Calculated properties

* Ag1 As1 Cu1 O4 in I-4, +3% shear strain between [100] and [001]: r2SCAN-L largest spin moment on one atom 0.598 μB
* Br2 H4 Ni1 O2 in C2/m: AM05+U+SOC largest spin moment on one atom 1.663 μB, largest orbital moment on one atom, in size 0.177 μB